Calculated properties

uncovered (110) surface of SnO2 with the rutile structure, ordered monolayer of C6H6O (R-OH → RO* + H*, R = phenyl, H* on a surface anion), 3.11 molecules per nm², 2 per cell by r²SCAN+rVV10 on rev-vdW-DF2 geometries (remark: this kind of calculation missed its lab check; sensitive to the slab's thickness; such changes were mostly too negative) => change in work function on coating (the step in the vacuum level, with no band bending) -1.27 eV
bare hexagonal La2O3(0001), ordered monolayer of the phosphonic acid C8H19O3P (R-PO(OH)2 → RPO3H* + H*, R = octyl, H* on a surface anion), 3.74 molecules per nm², 2 per cell by BEEF-vdW on rev-vdW-DF2 geometries (remark: this kind of calculation missed its lab check; such changes were mostly too negative; protons moved, so the layer isn't quite the equation's product; includes a rearrangement of the surface) => change in work function on coating (the step in the vacuum level, with no band bending) -0.68 eV